Computed values

Task: estimate the DD-r2SCAN result for a Sc-for-In substitution in zinc-blende InP [F-43m] (in its lowest form at each charge).
Answer: isotropic principal value of the elastic dipole (positive if it expands the crystal) (charge 0) 0.6 eV